1. Au self-diffusion along the Σ5 (210)[001] symmetrical tilt grain boundary in face-centred cubic Au: DFT (r2SCAN) (remark: this method missed its lab check; may depend on the cell's width) diffusion barrier of the Au self-interstitial along [001] 0.27 eV, diffusion barrier of the Au self-interstitial along [1-20] 0.22 eV